Within r2SCAN+rVV10, orthorhombic ZrSi(010)/cubic Cu3Au(100) is found to have a work of interfacial separation of 4.31 J m-2, a d_min (film–substrate) of 2.41 angstrom and a contact potential difference of -0.03 eV.

Fd-3m PrMg2(110) on P21/c As2Se3(010) was studied in r2SCAN+rVV10 (remark: this method failed a lab check: work of separation), where its work of interfacial separation equals 4.94 J m-2.

the Pt2Si(112)/Pt(111) interface was studied in r2SCAN+rVV10, where its work of separation (WoS) equals 3.53 J m-2, its work of adhesion (capped at twice the metal surface energy) equals 3.53 J m-2, its Young contact angle θY equals 47 deg and its equilibrium interfacial distance d0 equals 2.05 angstrom.

Within r2SCAN+rVV10, tetragonal HgCdTe2(001) [zincblende (100)]/γ-AgI(100) is found to have a work of separation (WoS) of 0.99 J m-2, a closest approach of atoms across the junction of 2.72 angstrom and a dipole at the interface of -0.29 eV.

Within r2SCAN+rVV10, the ThO2(110)/In(101) interface (remark: this method failed a lab check: a work of adhesion's change between two substrates) is found to have a work of separation (WoS) of 0.88 J m-2, a work of adhesion (capped at twice the metal surface energy) of 0.88 J m-2 and a Young contact angle θY of 45 deg.

Within r2SCAN+rVV10, the Zr-terminated CaZrO3(010)/TiN(001) interface (remark: this method failed a lab check: a work of adhesion's change between two substrates) is found to have a work of separation (WoS) of 2.06 J m-2 and a work of adhesion (capped at twice the metal surface energy) of 2.06 J m-2.

Within r2SCAN+rVV10, P42/mnm SnO2(110) on F-43m GaP(110) is found to have a work of interfacial separation of 1.44 J m-2, a d_min (film–substrate) of 1.67 angstrom and an interfacial dipole energy of 1.03 eV.

cubic InP(110)/tetragonal LaCuOS(102) was studied in r2SCAN+rVV10, where its work of interfacial separation equals 0.91 J m-2, its d_min (film–substrate) equals 2.20 angstrom and its interfacial dipole energy equals 1.02 eV.

Within r2SCAN+rVV10, orthorhombic AlGaN2(100) [wurtzite (11-20)]/orthorhombic FeP2(010) is found to have a work of interfacial separation of 2.13 J m-2, a d_min (film–substrate) of 1.66 angstrom and an interfacial dipole energy of -0.57 eV.

Within r2SCAN+rVV10, Pb(111) on Si-ended W5Si3(110) (W5Si3 structure) is found to have a work of separation (WoS) of 1.17 J m-2, a work of adhesion (capped at twice the metal surface energy) of 0.93 J m-2, a Young contact angle θY of 0 deg and an equilibrium interfacial distance d0 of 2.15 angstrom.

zircon-type HfSiO4(100)/cubic PbSe(110) was studied in r2SCAN+rVV10, where its work of interfacial separation equals 0.97 J m-2, its d_min (film–substrate) equals 2.33 angstrom and its interfacial dipole energy equals 0.66 eV.

Within r2SCAN+rVV10, the tetragonal zirconia-structured HfO2(101)/Ir(111) interface (remark: this method failed a lab check: a work of adhesion's change between two substrates) is found to have a work of separation (WoS) of 1.45 J m-2, a work of adhesion (capped at twice the metal surface energy) of 1.45 J m-2 and a Young contact angle θY of 120 deg.

the LiF(001)/Rh(111) interface was studied in r2SCAN+rVV10 (remark: this method failed a lab check: a work of adhesion's change between two substrates), where its work of separation (WoS) equals 0.45 J m-2, its work of adhesion (capped at twice the metal surface energy) equals 0.45 J m-2 and its Young contact angle θY equals 146 deg.

Within r2SCAN+rVV10, the Ti-terminated CaTiO3(010)/Sn(100) interface (remark: this method failed a lab check: a work of adhesion's change between two substrates) is found to have a work of separation (WoS) of 0.60 J m-2, a work of adhesion (capped at twice the metal surface energy) of 0.60 J m-2 and a Young contact angle θY of 90 deg.

orthorhombic Al4CO4(110)/hexagonal BN(0001) was studied in r2SCAN+rVV10, where its work of interfacial separation equals 0.29 J m-2, its d_min (film–substrate) equals 1.53 angstrom and its interfacial dipole energy equals 0.49 eV.

Within r2SCAN+rVV10, the KCl(001)/Au(111) interface (remark: this method failed a lab check: a work of adhesion's change between two substrates) is found to have a work of separation (WoS) of 0.39 J m-2, a work of adhesion (capped at twice the metal surface energy) of 0.39 J m-2 and a Young contact angle θY of 133 deg.

Within r2SCAN+rVV10, cubic ScNiBi(110)/orthorhombic In4Te3(010) is found to have a work of interfacial separation of 1.23 J m-2, a d_min (film–substrate) of 2.56 angstrom and an interfacial dipole energy of -0.53 eV.

Within r2SCAN+rVV10, cubic Ge(111)/tetragonal AgAlSe2(110) is found to have a work of interfacial separation of 1.04 J m-2, a d_min (film–substrate) of 2.43 angstrom and an interfacial dipole energy of -0.08 eV.

the ε-TaN-structured TaN(10−11)/Ag(001) interface was studied in r2SCAN+rVV10, where its work of separation (WoS) equals 1.99 J m-2, its work of adhesion (capped at twice the metal surface energy) equals 1.99 J m-2, its Young contact angle θY equals 57 deg and its equilibrium interfacial distance d0 equals 1.80 angstrom.

Within r2SCAN+rVV10, Fm-3m PbTe(110) on P63/m Si3N4(10-10) is found to have a work of interfacial separation of 1.24 J m-2, a d_min (film–substrate) of 2.27 angstrom and an interfacial dipole energy of -1.33 eV.

P-3m1 SnS2(0001) on I-42m Zr3GeO8(101) was studied in r2SCAN+rVV10, where its work of interfacial separation equals 0.45 J m-2, its d_min (film–substrate) equals 2.85 angstrom and its interfacial dipole energy equals -0.22 eV.

Within r2SCAN+rVV10, Fm-3m Al(111) on Fddd TiGe2(111) is found to have a work of interfacial separation of 1.61 J m-2, a d_min (film–substrate) of 2.41 angstrom and a contact potential difference of -0.31 eV.

P42/mnm RuO2(101) on P63/m Ti3Se4(11-20) was studied in r2SCAN+rVV10, where its work of interfacial separation equals 1.90 J m-2, its d_min (film–substrate) equals 1.80 angstrom and its contact potential difference equals 0.89 eV.

Within r2SCAN+rVV10, orthorhombic CaTi2O4(021)/cubic AlSb(110) (remark: this method failed a lab check: work of separation) is found to have a work of interfacial separation of 1.64 J m-2.

monoclinic TaAs2(100)/hexagonal ZnS(0001)A [4H polytype] was studied in r2SCAN+rVV10 (remark: this method failed a lab check: work of separation), where its work of interfacial separation equals 1.36 J m-2.

Pm-3m CuAu3(111) on R-3m Ge4As2Te7(0001) was studied in r2SCAN+rVV10 (remark: this method failed a lab check: work of separation), where its work of interfacial separation equals 0.84 J m-2.

Within r2SCAN+rVV10, Pb(111) on Al-ended Nb2AlC(0001) (211 MAX structure) is found to have a work of separation (WoS) of 1.60 J m-2, a work of adhesion (capped at twice the metal surface energy) of 0.93 J m-2, a Young contact angle θY of 0 deg and an equilibrium interfacial distance d0 of 2.54 angstrom.

the Sr-terminated SrHfO3(010)/Ta(110) interface was studied in r2SCAN+rVV10 (remark: this method failed a lab check: a work of adhesion's change between two substrates), where its work of separation (WoS) equals 1.38 J m-2, its work of adhesion (capped at twice the metal surface energy) equals 1.38 J m-2 and its Young contact angle θY equals 121 deg.

R3c ZnSnO3(11-20) on P42/mnm ZnF2(100) was studied in r2SCAN+rVV10, where its work of interfacial separation equals 2.26 J m-2, its d_min (film–substrate) equals 1.90 angstrom and its interfacial dipole energy equals -0.62 eV.

orthorhombic MgTi2O5(001)/rhombohedral YOF(0001) was studied in r2SCAN+rVV10, where its work of interfacial separation equals 0.63 J m-2, its d_min (film–substrate) equals 1.96 angstrom and its interfacial dipole energy equals -0.39 eV.

Within r2SCAN+rVV10, C2/m Ta2Te3(20-1) on Imm2 Cu2GeTe3(010) is found to have a work of interfacial separation of 0.24 J m-2, a d_min (film–substrate) of 2.83 angstrom and a contact potential difference of 0.18 eV.

Within r2SCAN+rVV10, the YOF(0001)/CuZn(110) interface (remark: this method failed a lab check: a work of adhesion's change between two substrates) is found to have a work of separation (WoS) of 0.39 J m-2, a work of adhesion (capped at twice the metal surface energy) of 0.39 J m-2 and a Young contact angle θY of 139 deg.